First-principles data

Formula	Case	Functional	Remark	Result
the reaction Al(iPr-amd)I* → AlI* + iPr-amd* on Al/Co-terminated CoAl(110)	iPr-amd: N,N'-diisopropylacetamidinate	optB88-vdW//rev-vdW-DF2	the same calculation in rev-vdW-DF2 missed its lab check; a bond is so stretched that an adsorbate may be little more than its pieces; the program warned about an electronic state; the barrier may be far too high, as the path may not begin at the reactant's lowest pose	E$_{a}$ from the adsorbed reactant 1.55 eV
dissociation of adsorbed CHCHCHCHCHCH into 2 adsorbed CHCHCH on Cu(111)	-	r2SCAN+rVV10//rev-vdW-DF2	the same calculation in rev-vdW-DF2 missed its lab check	E$_{a}$ from the adsorbed reactant 1.57 eV
the reaction SiF3CH3* → CH3* + SiF3* on W(110)	-	r2SCAN+rVV10//rev-vdW-DF2	the same calculation in rev-vdW-DF2 missed its lab check; DFT didn't follow the whole path	E$_{a}$ from the adsorbed reactant 0.37 eV; E$_{TS}$ relative to the gas-phase reactant -0.07 eV
splitting of Ir(C$_{2}$H$_{5}$)F$_{5}$* into co-products IrF$_{5}$* and C$_{2}$H$_{5}$* on the (111) face of iridium	-	r2SCAN+rVV10//rev-vdW-DF2	the same calculation in rev-vdW-DF2 missed its lab check; only an estimate, as no saddle converged	E$_{a}$ from the adsorbed reactant 1.45 eV
decomposition of adsorbed TaF$_{3}$ to adsorbed TaF$_{2}$ and adsorbed F on the nitrogen-terminated (10$\bar{1}$1) face of ε-TaN	-	rev-vdW-DF2	this method missed its lab check	E$_{a}$ from the adsorbed reactant 0.42 eV; E$_{TS}$ relative to the gas-phase reactant -4.46 eV
the reaction SiHCl3* → SiHCl2* + Cl* on Si-terminated C49-TiSi2(021) (axes a < c < b)	-	r2SCAN+rVV10//rev-vdW-DF2	the same calculation in rev-vdW-DF2 missed its lab check; a lower path, on which other bonds change too, may exist; the saddle is mainly another motion than the bond's breaking; further bonds break past the saddle	E$_{a}$ from the adsorbed reactant 0.49 eV; E$_{TS}$ relative to the gas-phase reactant 0.15 eV
elementary step HCHO* → HCO* + H* on Si-terminated MoSi$_{2}$(10$\bar{1}$1) (hexagonal phase)	-	rev-vdW-DF2	this method missed its lab check	E$_{a}$ from the adsorbed reactant 0.97 eV; E$_{TS}$ relative to the gas-phase reactant -0.94 eV
dissociation of Cl from adsorbed SiCl$_{2}$OC(CH$_{3}$)(CHC(CH$_{3}$)(O)), leaving SiClOC(CH$_{3}$)(CHC(CH$_{3}$)(O))* with Cl* also adsorbed, on the Ni/Si-terminated (111) facet of NiSi	-	RPBE//rev-vdW-DF2	the surface itself rearranges	E$_{a}$ from the adsorbed reactant 0.69 eV
SiF$_{4}$(a) → SiF$_{3}$(a) + F(a) on CoSi(100)-Co/Si	-	r2SCAN+rVV10//rev-vdW-DF2	the same calculation in rev-vdW-DF2 missed its lab check; DFT didn't follow the whole path; the slab's lower magnetic state isn't used	E$_{a}$ from the adsorbed reactant 0.93 eV; E$_{TS}$ relative to the gas-phase reactant 0.60 eV
reaction cod* → cyclo[CH2CH2CHCHCH2CHCHCH]* + H* on Al-terminated θ-CuAl2(001)	cod: 1,5-cyclooctadiene	rev-vdW-DF2	this method missed its lab check	E$_{a}$ from the adsorbed reactant 1.15 eV; E$_{TS}$ relative to the gas-phase reactant -0.14 eV
cyclo[CH$_{2}$CH$_{2}$CHCHCH](ad) → HCp(ad) + H(ad) on NiSi$_{2}$(111) (Si-terminated)	-	r2SCAN+rVV10//rev-vdW-DF2	the same calculation in rev-vdW-DF2 missed its lab check; the barrier may be too low, as DFT didn't follow the whole path	E$_{a}$ from the adsorbed reactant 1.09 eV
the reaction SiBrCl* → SiBr* + Cl* on Si-terminated TaSi2(10-12)	-	r2SCAN+rVV10//rev-vdW-DF2	the same calculation in rev-vdW-DF2 missed its lab check; the saddle is mainly another motion than the bond's breaking	E$_{a}$ from the adsorbed reactant 0.28 eV